Computed values

compound; system; functional; remark; result
tetragonal (P42/nmc) Hf0.5Zr0.5O2 with Al on 18.8% of the cation sites and compensating vacancies on 4.69% of the O sites; stress-free, one quasi-random Hf13Zr13Al6O61 cell; DFT-LDA; "the same calculation in r2SCAN+rVV10 missed its lab check; the tetragonal cell is distorted, and is tetragonal only on average"; energy relative to the polar Pca21 phase -73.7 meV per formula unit
hexagonal lanthanum oxide; N interstitial; r²SCAN with HSE06 band edges; "a lower state may be missing; the guest may have taken a host atom's site; a further charge may be stable"; lowest stable charge -3 e
gaseous RuCl(CO); name: carbonylchlororuthenium; ωB97X-D3(BJ); a ground state's spin is unsure; "zero-point energy 0.235 eV; lowest harmonic wavenumber 28 cm-1; highest harmonic wavenumber 2132 cm-1"
amorphous InGaZnO₄ with a low mass density of 5.53 g cm⁻³; "O atom (bonded to 2 Ga and 1 Zn; 2.62 Å from the defect) at interstitial H (charge -1; as a hydroxyl; nearest metals Zn at 2.4 Å, Ga at 2.4 Å, Ga at 2.5 Å, Ga at 2.6 Å and In at 2.7 Å)"; HSE06 on r²SCAN geometries; "such values missed their lab check; a learned potential made the glass; metals trap two of the electrons, and in HSE06 such forms are almost never as stable as charge +1; includes a lasting rearrangement of the glass"; quadrupole coupling C_Q of ¹⁷O 5.43 MHz
anatase titanium dioxide; Sc at the Ti position; r²SCAN with HSE06 band edges; "a further charge may be stable; this method missed its lab check"; "highest stable charge 3 e; lowest stable charge -1 e"
Fe(acac)3 adsorbed on the clean Cu(111) surface; coverage 0.67 per nm², intact; vdW-DF2; "the same calculation in r2SCAN+rVV10 missed its lab check; partly dissociated, with a bond stretched by over 18%"; adsorption energy (negative if bound) -1.20 eV
CH3Br adsorbed on Si-terminated C54-TiSi2(111); -; r²SCAN+rVV10//rev-vdW-DF2; the same calculation in rev-vdW-DF2 missed its lab check on binding energies; "harmonic free energy of adsorption at 10 Pa (200 °C) 0.68 eV; harmonic free energy of adsorption at 10 Pa (300 °C) 0.90 eV; harmonic free energy of adsorption at 10 Pa (400 °C) 1.11 eV"
non-crystalline In–Ga–Zn oxide with [In]:[Ga]:[Zn] = 4:2:3; "In atom (bonded to 5 O; 3.60 Å from the defect) at interstitial H (charge +1; as a hydroxyl; nearest metals Zn at 2.4 Å, Zn at 2.5 Å, Zn at 2.6 Å, In at 2.8 Å and In at 3.6 Å)"; LAK on r²SCAN geometries; "such values missed their lab check, which had only other elements; a learned potential made the glass; includes a lasting rearrangement of the glass"; quadrupole coupling C_Q of ¹¹⁵In -282 MHz